First-principles data

PBE+U gives KRb2AgCr2O8 in P-3m1, no. 164 (remark: doubtful: it includes the strain energy of another functional's geometry) a ΔH_mix relative to K3AgCr2O8 (P-3m1) and Rb3AgCr2O8 (P-3m1) of 8.753 meV/atom.